Compound  Symmetry  System  Method  Static ω<sub>min</sub> in the supercell (SCPH, ML potential, T = 300 K) [cm⁻¹]  Static-limit frequency of the lowest-lying mode that doubles the unit cell, from SCPH at 300 K with a machine-learned force field [cm⁻¹]  Degree of anharmonicity at 300 K with zero-point vibrations included (SCPH, ML potential)  Vibrational free energy at 300 K from SCPH with a machine-learned potential [meV/atom]  Lowest temperature of dynamical stability from SCPH with an MLIP [K]
AcGaGe  I4<sub>1</sub>md  temperature: 300  PET-OMat, anharmonic (SCPH), on a structure that the potential relaxed and DFT didn't  7  7  0.29  -60.2  270